DFT results

Within RPBE//rev-vdW-DF2, CH2CCH* → CH2CC* + H* on Al/Cu-terminated θ-CuAl2(101) is found to have an activation barrier from the adsorbed reactant of 1.68 eV.